Computed values

[DFT-r2SCAN] BN [F-43m], vanadium (V, which isn't a vacancy) on B's site: shortest V–N separation, defect charge +1 = 1.78 angstrom, displacement of V from the lattice site in charge state +1 = 0.03 angstrom, shortest V–N separation, defect charge -1 = 1.85 angstrom, displacement of V from the lattice site in charge state -1 = 0.07 angstrom